Q: What does r²SCAN on r²SCAN+rVV10 geometries give for a surface F atom (bonded to Hf, and to Hf of the adsorbate; 0.3 Å below the adsorbate-free surface's top heavy atom) beside intact adsorbed Hf(NMe2)4 on fluorinated (-111) surface of monoclinic HfO2 with 18.3 F atoms per nm² (adsorbate coverage of 0.76 per nm²) (remark: the surface is metastable, as it has a lower form; a bond of the surface opens)?
A: The Bader atomic charge q(F) in the electronic ground state is -0.75 e and the q_Bader(F) with the core hole (hole charge included) is -0.03 e.

Q: What does DFT-r2SCAN give for F on O's site next to a vacancy of Zn in wurtzite ZnO (space group P63mc) (charge -1, atom: F with 3 Zn at 2.04 to 2.05 Å, part of the defect)?
A: The ground-state q_Bader(F) is -0.78 e.

Task: estimate the r²SCAN on r²SCAN+rVV10 geometries result for an F atom (bonded to Al and Ru of the surface; one of 2 alike) of reacted CF3 (split into CF (on Ru) and 2 × F (on Al and Ru)) on bare RuAl(110) surface (adsorbate coverage of 1.00 per nm²) (remark: other products may be lower).
Answer: Bader atomic charge q(F) in the electronic ground state -0.84 e, q_Bader(F) with the core hole (hole charge included) -0.11 e and extra electrons in the adsorbate's Bader volumes with the core hole relative to the ground state (overestimate of charge transfer) 0.35

Task: estimate the DFT-r2SCAN result for a B_C-F_i pair in 4H-silicon carbide (4H polytype, charge 0, on the C site with 4 Si at 1.89 Å, atom: F with 1 B at 1.48 Å and 1 Si at 1.63 Å, part of the defect).
Answer: ground-state q_Bader(F) -0.94 e

Task: estimate the r²SCAN on r²SCAN+rVV10 geometries result for an F atom (in F6Mo; bonded to Mo; one of 3 alike) of reacted MoF6 (turned into F6MoO (with O from the slab, on In and Zn)) on amorphous InGaZnO4 with 6.9 OH per nm² (coverage 0.86 per nm²) (remark: one small patch, and a learned potential made the glass; the surface is metastable, as it has a lower form; other products may be lower).
Answer: Bader atomic charge q(F) in the electronic ground state -0.56 e and difference between the highest and lowest initial-state F 1s shifts of like atoms 0.28 eV

Q: What does r²SCAN on r²SCAN+rVV10 geometries give for an F atom (in CHF2; bonded to C; one of 2 alike) of reacted CF2 (turned into CHF2 (with H from the slab, on C)) on amorphous SiO2 with a surface Si-CH3 density of 4.1 nm⁻² (adsorbate coverage of 0.69 per nm²) (remark: one small patch, and a learned potential made the glass; other products may be lower)?
A: The Bader atomic charge q(F) in the electronic ground state is -0.67 e, the q_Bader(F) with the core hole (hole charge included) is 0.07 e, the extra electrons in the adsorbate's Bader volumes with the core hole relative to the ground state (overestimate of charge transfer) is 0.32 and the difference between the highest and lowest initial-state F 1s shifts of like atoms is 0.06 eV.

Q: What does r²SCAN on r²SCAN+rVV10 geometries give for a surface F atom (bonded to O of the adsorbate; 1.4 Å above the adsorbate-free surface's top heavy atom) beside reacted atomic O (turned into FO (with F from the slab, on Al)) on fluorine-terminated alpha-Al2O3(0001) with 15.3 bridging fluorine atoms per square nanometer (adsorbate coverage of 0.73 per nm²) (remark: other products may be lower; less sure, as electrons probably drifted into a level that the hole pulls down)?
A: The q_Bader(F) with the core hole (hole charge included) is 0.26 e.

Q: What does DFT-r2SCAN give for F on O's site next to interstitial H in cubic Sc2O3 (space group Ia-3) (charge 0, atom: F with 4 Sc at 2.16 to 2.47 Å and 5 O at 2.68 to 2.76 Å, part of the defect)?
A: The ground-state q_Bader(F) is -0.84 e.

Q: What does r²SCAN on r²SCAN+rVV10 geometries give for an F atom (in F3S, which has no bond to the surface; bonded to S; one of 3 alike) of reacted SF6 (split into F3S (with no bond to the surface) and 3 × F (on Ru)) on Ru(0001), with a quarter layer of O in hcp hollows (2×2) (coverage 0.99 per nm²) (remark: other products may be lower)?
A: The Bader atomic charge q(F) in the electronic ground state is -0.66 e and the difference between the highest and lowest initial-state F 1s shifts of like atoms is 0.49 eV.

Task: estimate the DFT-r2SCAN result for an extra F atom in amorphous WSi2 (in one cell, at the highest saddle of the easiest endless path, with nearby atoms Si 1.70, W 2.15, Si 2.49 Å away) (remark: a learned potential made the glass).
Answer: Bader charge on F -0.93 e, estimated fluorine partial volume v_F 14.1 Å3 and maximum host-atom displacement (Si atom) 1.30 Å

Task: estimate the r²SCAN on r²SCAN+rVV10 geometries result for an F atom (in C4F5; bonded to C; F-C 1.36 Å) of reacted hexafluorobutadiene (split into C4F5 (on Si) and F (on Si)) on (2×1)-reconstructed Si(100) surface with each dimer atom capped by one H (adsorbate coverage of 0.85 per nm²) (remark: other products may be lower).
Answer: Bader atomic charge q(F) in the electronic ground state -0.66 e, q_Bader(F) with the core hole (hole charge included) 0.05 e and extra electrons in the adsorbate's Bader volumes with the core hole relative to the ground state (overestimate of charge transfer) 0.13

Task: estimate the DFT-r2SCAN result for a F_O-H_i pair in HZO (HfZrO4) (space group Pc) (polar orthorhombic phase, Hf and Zr in alternate (001) planes, charge 0, on the O site with 2 Zr at 2.04 to 2.16 Å and 1 Hf at 2.13 Å, atom: F with 2 Hf at 2.13 to 2.75 Å, 2 Zr at 2.15 to 2.52 Å and 6 O at 2.47 to 2.71 Å, part of the defect).
Answer: ground-state q_Bader(F) -0.81 e

Task: estimate the r²SCAN on r²SCAN+rVV10 geometries result for an F atom (in C2F3O2; bonded to C; one of 2 alike) of reacted CF3COOH (split into C2F3O2 (on Zr) and H (on O)) on surface-hydroxylated m-ZrO2(-111) (4.5 OH_br/nm²) (adsorbate coverage of 0.75 per nm²) (remark: other products may be lower).
Answer: Bader atomic charge q(F) in the electronic ground state -0.66 e, q_Bader(F) with the core hole (hole charge included) 0.08 e, extra electrons in the adsorbate's Bader volumes with the core hole relative to the ground state (overestimate of charge transfer) 0.11 and difference between the highest and lowest initial-state F 1s shifts of like atoms 0.07 eV

Task: estimate the DFT-r2SCAN result for F migration by the interstitial mechanism in TiSi (space group Pnma) (at the highest saddle for diffusion along [010], F next to 1 Si and 2 Ti).
Answer: Bader charge on F -0.98 e and volume of the F atom's Bader basin 9.2 Å3

Q: What does r²SCAN on r²SCAN+rVV10 geometries give for an F atom (bonded to W, and to Mg of the surface; one of 4 alike) of intact adsorbed WF6 on bare MgO(100) (coverage 0.71 per nm²) (remark: a bond of the surface opens)?
A: The Bader atomic charge q(F) in the electronic ground state is -0.68 e.

Task: estimate the r²SCAN on r²SCAN+rVV10 geometries result for an F atom (in CF; bonded to C) of reacted CF2 (split into CF (on Ir and O) and F (on Ir)) on O-covered Ir(111) (0.25 ML, fcc sites, 2×2) (adsorbate coverage of 0.98 per nm²) (remark: other products may be lower).
Answer: Bader atomic charge q(F) in the electronic ground state -0.65 e, q_Bader(F) with the core hole (hole charge included) 0.03 e and extra electrons in the adsorbate's Bader volumes with the core hole relative to the ground state (overestimate of charge transfer) 0.66

Task: estimate the r²SCAN on r²SCAN+rVV10 geometries result for an F atom (bonded to Si of the surface) of reacted HF (split into F (on Si) and H (on Si)) on bare NiSi(010), in the setting Pnma, whose b is the shortest axis (coverage 0.89 per nm²) (remark: the thin slab distorts; the surface is metastable, as it has a lower form; other products may be lower).
Answer: Bader atomic charge q(F) in the electronic ground state -0.87 e, q_Bader(F) with the core hole (hole charge included) -0.08 e and extra electrons in the adsorbate's Bader volumes with the core hole relative to the ground state (overestimate of charge transfer) 0.22

Q: What does r²SCAN on r²SCAN+rVV10 geometries give for an F atom (bonded to 3 Rh of the surface) of reacted SF6 (split into F3S (on Rh) and 3 × F (on Rh)) on pristine Rh(111) (adsorbate coverage of 1.01 per nm²) (remark: other products may be lower)?
A: The Bader atomic charge q(F) in the electronic ground state is -0.63 e, the q_Bader(F) with the core hole (hole charge included) is -0.04 e and the extra electrons in the adsorbate's Bader volumes with the core hole relative to the ground state (overestimate of charge transfer) is 0.46.

Q: What does r²SCAN on r²SCAN+rVV10 geometries give for an F atom (bonded to S; one of 6 alike) of gaseous sulfur hexafluoride (SF6) (free gas-phase molecule)?
A: The Bader atomic charge q(F) in the electronic ground state is -0.67 e and the q_Bader(F) with the core hole (hole charge included) is 0.06 e.

Q: What does r²SCAN on r²SCAN+rVV10 geometries give for an F atom (in F4Mo; bonded to Mo, and to Ti of the surface; one of 2 alike) of reacted MoF6 (split into F4Mo (on Si and Ti) and 2 × F (on Ti)) on bare C54-TiSi2(001) (coverage 0.64 per nm²) (remark: the thin slab distorts; the surface is metastable, as it has a lower form; other products may be lower)?
A: The Bader atomic charge q(F) in the electronic ground state is -0.71 e, the q_Bader(F) with the core hole (hole charge included) is -0.03 e and the extra electrons in the adsorbate's Bader volumes with the core hole relative to the ground state (overestimate of charge transfer) is 0.62.

Q: What does r²SCAN on r²SCAN+rVV10 geometries give for an F atom (bonded to Cl; accepting an H bond from N; one of 3 alike) of intact adsorbed ClF3 on β-Si3N4(0001) slab terminated by 6.0 NH2 and 6.0 NH per square nanometer of surface (adsorbate coverage of 0.67 per nm²) (remark: at best metastable, as a reacted form is lower; less sure, as electrons probably drifted into a level that the hole pulls down)?
A: The q_Bader(F) with the core hole (hole charge included) is 0.04 e and the extra electrons in the adsorbate's Bader volumes with the core hole relative to the ground state (overestimate of charge transfer) is 0.22.

Task: estimate the r²SCAN on r²SCAN+rVV10 geometries result for an F atom (in F5Mo; bonded to Mo, and to Co of the surface; F-Mo 1.94 Å, F-surface Co 2.10 Å; one of 2 alike) of reacted MoF6 (split into F5Mo (on Co) and F (on Co)) on pristine Co(0001) (adsorbate coverage of 1.19 per nm²) (remark: other products may be lower).
Answer: Bader atomic charge q(F) in the electronic ground state -0.65 e, q_Bader(F) with the core hole (hole charge included) -0.03 e and extra electrons in the adsorbate's Bader volumes with the core hole relative to the ground state (overestimate of charge transfer) 0.66

Task: estimate the DFT-r2SCAN result for interstitial F (F_i) diffusion in Ru2Al3 (space group I4/mmm) (highest saddle point for diffusion in the (001) plane, F coordinated by 2 Al).
Answer: Bader charge on F -1.02 e and volume of the F atom's Bader basin 9.1 Å3

Q: What does DFT-r2SCAN give for a F_O-O_N pair in sinoite (disilicon dinitride oxide) (charge -2, atom: F with 1 Si at 1.81 Å, part of the defect)?
A: The ground-state q_Bader(F) is -0.89 e.

Task: estimate the r²SCAN on r²SCAN+rVV10 geometries result for an F atom (bonded to Si) of gaseous fluorotrimethylsilane (SiMe3F) (free gas-phase molecule).
Answer: Bader atomic charge q(F) in the electronic ground state -0.86 e and q_Bader(F) with the core hole (hole charge included) -0.01 e

Task: estimate the r²SCAN on r²SCAN+rVV10 geometries result for an F atom (in F5Mo; bonded to Mo) of the adsorbed product of the step MoF6 → MoF5* + F* on bare TiN(100) (coverage 0.86 per nm²) (remark: the program warned about the relaxation's electronic state; may be in another magnetic state; the product may have lower forms; may include a change of magnetic state).
Answer: q_Bader(F) with the core hole (hole charge included) 0.02 e and extra electrons in the adsorbate's Bader volumes with the core hole relative to the ground state (overestimate of charge transfer) 0.79

Task: estimate the DFT-r2SCAN result for F_i in gallium(III) nitride (GaN) (charge -1, atom: F with 6 Ga at 1.98 to 2.56 Å and 6 N at 2.31 to 2.43 Å, part of the defect).
Answer: ground-state q_Bader(F) -0.84 e

Q: What does DFT-r2SCAN give for a F_S-O_S pair in 2H-molybdenum disulphide (2H polytype, at the measured lattice, charge +1, atom: F with 3 Mo at 2.21 to 2.22 Å and 1 O at 2.38 Å, part of the defect)?
A: The ground-state q_Bader(F) is -0.70 e.

Q: What does DFT-r2SCAN give for a V_Ca-V_F pair in cubic calcium fluoride (charge -1, atom: F with 3 Ca at 2.24 to 2.25 Å, 2.6 Å from the defect)?
A: The ground-state q_Bader(F) is -0.83 e and the Bader charge difference Δq of F (defective minus pristine crystal) is 0.02 e.

Task: estimate the r²SCAN on r²SCAN+rVV10 geometries result for an F atom (bonded to Br; F-Br 1.83 Å; one of 2 alike) of gaseous bromine trifluoride (BrF3) (free gas-phase molecule).
Answer: Bader atomic charge q(F) in the electronic ground state -0.54 e and q_Bader(F) with the core hole (hole charge included) 0.07 e